Within r2SCAN+rVV10, hexagonal CsMgCl3 [P63/mmc] (+1.5% uniaxial strain along [0001]) is found to have a me* of 0.37 m_e.

An ultrathin sheet of S1 Se1 W1 (+4% uniaxial strain along a shortest lattice vector, other dimensions held) was studied in PBEsol, where its me* equals 0.29 m_e.

Hg2 Mg1 Se6 Zn3 [P31m] was studied in PBE, where its me* equals 0.08 m_e.

Within PBE, AlTaO4 (aluminium tantalate) [C2/m] (-1.5% uniaxial strain along [010]) (remark: doubtful) is found to have a me* of 1.33 m_e.

Within LDA, beta-InSe [P63/mmc] (remark: doubtful: the gap is so narrow that the bands may be inverted) is found to have a me* of 0.06 m_e. In the lab, InSe (phase not stated) shows an electron mass of 0.143 m_e.

Within LDA, Ge2 Sc2 Te5 [P-3m1] (-2% biaxial strain in the (0001) plane) is found to have a me* of 0.58 m_e.

Within PBEsol, In1 N4 Sc2 Y1 [I-4m2] is found to have a me* of 0.28 m_e.

Within PW91, Mg1 O3 Zn2 [P6_3mc] (at 3 GPa) is found to have a me* of 0.23 m_e.

B-Nb2O5 [C2/c] (+1% uniaxial strain along [010]) was studied in PBEsol, where its me* equals 1.16 m_e. Experiment gives unstrained Nb2O5 (phase not stated) an electron mass of 3 m_e (density-of-states).

Within r²SCAN, TaVO5 [Pm] (on the lattice of TaNbO5) (remark: doubtful) is found to have a me* of 0.84 m_e.

Cd1 S2 Te2 Zn3 [Cmm2] was studied in r²SCAN, where its me* equals 0.15 m_e.

Within PBE, Hf3 O8 Ti1 [Immm] (+2.25% biaxial strain in the (001) plane, other dimensions held) (remark: doubtful) is found to have a me* of 1.55 m_e.

Within GLLB-SC, AlSiGeTaO8 [I-4m2] (+0.5% biaxial strain in the (001) plane) is found to have a me* of 1.25 m_e.

Within r²SCAN, antifluorite potassium telluride is found to have a me* of 0.32 m_e.

Within r²SCAN, Ge1 Li8 O8 Pb1 [Amm2] is found to have a me* of 0.67 m_e.

Within PBE, Mg2 O3 Zn1 [C2/m] (+1.5% biaxial strain in the (001) plane, other dimensions held) is found to have a me* of 0.28 m_e.

Within PBEsol, ZrSiO4 (zirconium orthosilicate) [F-43m] is found to have a me* of 0.67 m_e.

Within LDA, PbTiO3 [Pm-3m] (on the lattice of PbZrO3) (remark: doubtful) is found to have a me* of 0.73 m_e.

Within r²SCAN, Cs2K3AgO2Te [P-4m2] is found to have a me* of 0.57 m_e.

Mg1 O6 Si2 Zn1 [R3] was studied in PBE, where its me* equals 0.37 m_e.

In1 N4 Sc3 [C2/m] was studied in GLLB-SC, where its me* equals 0.50 m_e.

Within PBE, Mg1 O2 Zn1 [P3m1] (+3% biaxial strain in the (0001) plane, other dimensions held) is found to have a me* of 0.26 m_e.

Li2 Nb1 O6 Ta1 [R-3] was studied in WC, where its me* equals 0.62 m_e.

Al1 Ga1 O3 [R3m] was studied in LDA, where its me* equals 0.30 m_e.

Rb4RhAuC4 [P-3m1] was studied in optB88-vdW, where its me* equals 0.31 m_e.

Al1 O6 Sc1 Y2 [P4/mmm] was studied in mBJ, where its me* equals 0.64 m_e.

Within LDA (VWN), HfSeS [P-3m1] (+1.5% biaxial strain in the (0001) plane) (remark: doubtful: the gap is so narrow that the bands may be inverted) is found to have a me* of 0.51 m_e.

Within LDA (VWN), 3R-molybdenum diselenide (-0.75% biaxial strain in the (0001) plane) is found to have a me* of 0.51 m_e. As measured, MoSe2 (P63/mmc) has an electron mass of 0.8 m_e (monolayer).

C4 Hf1 Si3 [P3m1] was studied in PBEsol (remark: doubtful), where its me* equals 0.77 m_e.

Within PBE, SiGeO4 [Pnc2] is found to have a me* of 0.30 m_e.

bixbyite In2O3 [Ia-3] (-3% biaxial strain in the (001) plane, other dimensions held) was studied in r²SCAN, where its me* equals 0.22 m_e. Experiment gives unstrained In2O3 (Ia-3) an electron mass of 0.3 m_e (crystalline).

As3 Cd1 Cs1 O6 [R3] was studied in PBEsol, where its me* equals 0.89 m_e.